{"formula": "monoclinic Ti2TlKCs4O7", "sg": "P2_1, no. 4", "xc": "r²SCAN", "bulk elastic modulus [GPa]": 24}
{"formula": "monoclinic MnBi2O4", "sg": "P2_1/c, no. 14", "case": "temperature: 300", "xc": "HSE06", "4-phonon scattering normalised by total scattering for heat-transporting modes at room temperature (phonon Boltzmann equation, HSE06 hybrid DFT) [%]": 13.0, "HSE06 BTE mean free path Λ_50 at 50% thermal conductivity accumulation at room temperature [nm]": 14.1}
{"formula": "CoOs2As6", "sg": "P-1", "xc": "r²SCAN", "average volume per atom [Å³ per atom]": 16.5}
{"formula": "schafarzikite-type MgSb2O4", "case": "temperature: 300", "xc": "derived from AMSET without the carriers' screening of phonons (r2SCAN's bands fitted to HSE06's, with spin-orbit coupling), and from the phonons' Boltzmann equation (r2SCAN)", "peak n-type ZT at 900 K with the lattice thermal conductivity scaled from 300 K": 0.21}
{"formula": "orthorhombic Ni4Th3Ge4", "sg": "Immm, no. 71", "xc": "r²SCAN", "E_f [eV atom⁻¹]": -0.79}
{"formula": "orthorhombic TaCu3Se2S2", "sg": "Cmm2, no. 35", "xc": "r²SCAN", "bulk elastic modulus [GPa]": 41}
{"formula": "tetragonal Al2ZnGeN4", "sg": "I-42m, no. 121", "case": "temperature: 300, grain: 20", "xc": "r²SCAN", "lattice thermal conductivity κ_L in the c direction at room temperature from the phonon BTE with the r2SCAN functional [W/m-K]": 74.76}
{"formula": "monoclinic ordered Cs2.5Rb0.5InBiAs (100) surface", "sg": "C2/m, no. 12", "xc": "r2SCAN+rVV10", "surface energy γ [J m⁻²]": 0.17}